PW91 predicts that Co3Au3Sn2 (space group P-6m2, No. 187) ((0001) biaxial strain, ε_∥ = +3%, ε_⊥ = 0) has a DOS near E_F (about ±0.2 eV) of 1.191 states/eV per atom, a spin polarization near the Fermi level of -61.60 % and a max. atomic spin moment m_s of 1.297 μ_B. r²SCAN+D4 gives LiMg2Ag (space group Fm-3m, No. 225) (uniaxial [111] strain of +1.5%) a DOS near E_F (about ±0.2 eV) of 0.321 states/eV per atom, a Fermi velocity averaged over the Fermi surface of 10.92 10⁵ m/s, a strain energy of 0.983 meV/atom and a tension-positive uniaxial stress of 1.434 GPa. DFT (LDA) gives CaZn2Sb2 (space group P-3m1, No. 164) a DOS near E_F (about ±0.2 eV) of 0.055 states/eV per atom. RPBE predicts that CrCoBr4 (space group Cmmm, No. 65) has a DOS near E_F (about ±0.2 eV) of 0.781 states/eV per atom, a spin polarization near the Fermi level of 8.50 % and a max. atomic spin moment m_s of 3.701 μ_B. DFT-PBEsol gives Fe2Ni (space group C2/m) (-0.5% biaxial strain in the (001) plane) a DOS near E_F (about ±0.2 eV) of 0.963 states/eV per atom, a spin polarization near the Fermi level of -7.22 %, a max. atomic spin moment m_s of 2.416 μ_B, a strain energy of 0.428 meV/atom and a mean in-plane stress (negative in compression) of -1.190 GPa. DFT-PBEsol predicts that AuLi2AsTe4 (space group P-42m, No. 111) ((110) in-plane biaxial strain of -1.6%) has a DOS near E_F (about ±0.2 eV) of 0.398 states/eV per atom, a strain energy of 1.546 meV/atom and a mean in-plane stress (negative in compression) of -0.472 GPa. AM05 predicts that CrMnTe2 (space group P-3m1, No. 164) has a DOS near E_F (about ±0.2 eV) of 0.645 states/eV per atom, a Fermi velocity averaged over the Fermi surface of 3.197 10⁵ m/s, a spin polarization near the Fermi level of -4.16 % and a max. atomic spin moment m_s of 3.599 μ_B. LDA (VWN) predicts that In2Au3Sn2 (space group C2/m) has a DOS near E_F (about ±0.2 eV) of 0.455 states/eV per atom. DFT-PBE predicts that Sr2AsH (space group P4/mmm) (-1% biaxial strain in the (001) plane) (remark: doubtful) has a DOS near E_F (about ±0.2 eV) of 0.037 states/eV per atom. DFT (LDA) gives CoCuSbP (space group P3m1, No. 156) ((11-20) in-plane biaxial strain of -1%) a DOS near E_F (about ±0.2 eV) of 0.514 states/eV per atom, a Fermi velocity averaged over the Fermi surface of 5.150 10⁵ m/s, a strain energy of 1.616 meV/atom and a mean in-plane stress (negative in compression) of -1.736 GPa. DFT-PBEsol predicts that Au (space group Fm-3m) has a DOS near E_F (about ±0.2 eV) of 0.282 states/eV per atom, a Fermi velocity averaged over the Fermi surface of 13.42 10⁵ m/s, a Hill-averaged shear modulus G_H of 25.10 GPa, an aggregate Young's modulus Y (VRH) of 71.91 GPa, an elastic stiffness coefficient c11 of 195.9 GPa and an elastic stiffness coefficient c12 of 168.1 GPa. When it is measured, the shear modulus is 28 GPa (hard), the Young's modulus is 74.5 GPa (electrodeposit), the C11 is 187 GPa (fcc, single crystal) and the C12 is 157 GPa (fcc). DFT-PBEsol gives Cu2InSn (space group P4/mmm, No. 123) (remark: doubtful) a DOS near E_F (about ±0.2 eV) of 0.373 states/eV per atom. DFT-PBE gives ordered ZrSi0.5Ge0.5 (space group Pmmm, No. 47) a DOS near E_F (about ±0.2 eV) of 0.428 states/eV per atom. DFT-r2SCAN gives AgCu2Sn (space group P-6m2) (+1.6% biaxial strain in the (0001) plane) a DOS near E_F (about ±0.2 eV) of 0.399 states/eV per atom, a Fermi velocity averaged over the Fermi surface of 9.658 10⁵ m/s, a strain energy of 3.710 meV/atom and a mean in-plane stress (negative in compression) of 2.087 GPa. DFT-r2SCAN gives ordered Si0.5Sn0.5 (space group R-3m, No. 166) a DOS near E_F (about ±0.2 eV) of 0.181 states/eV per atom, a Fermi velocity averaged over the Fermi surface of 4.494 10⁵ m/s, a Hill-averaged shear modulus G_H of 28.15 GPa, an aggregate Young's modulus Y (VRH) of 72.35 GPa, an elastic stiffness coefficient c11 of 83.97 GPa and an elastic stiffness coefficient c12 of 36.84 GPa. PW91 predicts that VCr3Si4 (space group R3, No. 146) ((0001) in-plane biaxial strain of +0.8%) has a DOS near E_F (about ±0.2 eV) of 0.960 states/eV per atom, a strain energy of 1.638 meV/atom and a mean in-plane stress (negative in compression) of 2.882 GPa.